Calculated properties

According to HSE06 ΔSCF, a Si atom (bonded to 1 S at 2.13 Å and 3 Si at 2.31 to 2.34 Å; bonded to the added S; 1.3 Å into the Si from the interface) at a Si dangling bond (backed by three Si, a model of the Pb1 centre) with added SH (charge 0; 0.4 Å into the Si from the interface) in a stack of Si4O5N2 on Si(001) (remark: atoms' shifts narrowly missed their lab check; one small model of the interface; the frozen core made Si's shifts 12% too large in test molecules) has a core-level Si 2p binding-energy shift (relative to the same atom without the defect) of 0.31 eV.
According to DFT (PBEsol), Pt_i migration in monoclinic ZrO2 (path: the lowest for long-range travel along one line, charge +2) (remark: not checked against measurements) has a migration barrier of 3.63 eV.